* ordered Cd0.4Hg0.6Se0.4Te0.6 (Cm), (010) surface, 4.6 Å film: r2SCAN valence band maximum below the vacuum level 5.50 eV
* Ta2Nb2CN3 (P3m1), N_C (q = 0), 32-atom cell, from the pure elements: PBEsol (remark: doubtful: it includes the strain energy of another functional's geometry) E_form -1.31 eV
* Sn3PbC2Ge2 (R3m): PET-MAD-S 1.6 (machine-learned potential) bulk modulus K 45 GPa
* HfMoSi (Pnma), (010) surface, 6.9 Å film: PBEsol E_surf 2.83 J m-2
* TaNb2Ru9 (P-3m1): PBEsol mean density of states in a window of roughly ±0.4 eV centred on EF 1.097 states/eV per atom
* ordered In0.5Al0.5Se, freestanding sheet: PBEsol electron affinity 3.79 eV
* HgCd2S2Se (P3m1), (11-20) surface, 4.3 Å film: HSE06 electron affinity 3.74 eV
* Cu (Fm-3m), (001) surface, 9.1 Å film: EAM (force field) E_surf 1.29 J m-2; vs observed: Cu (Fm-3m): mean surface energy 1.67 J/m² (solid-vapour, used for boundary data at 1065 C)
* AuCuSn2 (P3m1), neutral Cu-on-Sn antisite (site 4 of 6), 36-atom cell, from the pure elements: r2SCAN+D3(BJ)-ATM (remark: doubtful) E_form 1.21 eV
* MgAg2 (Cmcm), (001) surface, 7.1 Å film: PBE (remark: doubtful: it includes the strain energy of another functional's geometry) E_surf 0.73 J m-2
* ScIn3C3 (P-6m2), (11-20) surface, 5.7 Å film: r2SCAN valence band maximum below the vacuum level 4.51 eV
* TiCoGe (P-62m): PBEsol cell volume per atom 13.3 Å3/atom
* Hf3S4Se2 (P-3m1): PBE+D3(BJ) unit-cell edge length a 3.642 Å, lattice parameter c 17.59 Å
* rock-salt MnO (Fm-3m), (001) surface, 13.0 Å film: rigid-ion Morse (force field) (remark: not the ground state) E_surf 0.96 J m-2
* LaRu2Al2B (P4/mmm), V_B (q = 0), 24-atom cell, from the pure elements: PET-OMat-S (machine-learned potential) E_form 1.78 eV
* PbHfS3 (Pnma), (010) surface, 3.8 Å film: PBE calculated band gap 2.30 eV